[r²SCAN] Ba2Ca4Sr3Mg3 in C2/m: average DOS within approximately ±0.4 eV of the Fermi level = 1.034 states/eV per atom, max. Γ phonon freq. (computed cell) = 179.7 cm⁻¹, Ba2SrMg–Ca2SrMg mixing energy (P4/mmm endmembers as reference) = 11.05 meV atom⁻¹
[r²SCAN] CoNiCuSn in Pmmm: average DOS within approximately ±0.4 eV of the Fermi level = 0.788 states/eV per atom, max. Γ phonon freq. (computed cell) = 272.9 cm⁻¹, Ni2CuSn–Co2CuSn mixing energy (P4/mmm endmembers as reference) = 46.74 meV atom⁻¹
[HSEsol] AuAl in P4/nmm: average DOS within approximately ±0.4 eV of the Fermi level = 0.233 states/eV per atom
[r2SCAN+D3(BJ)] SrMg4 in Fmmm: average DOS within approximately ±0.4 eV of the Fermi level = 0.600 states/eV per atom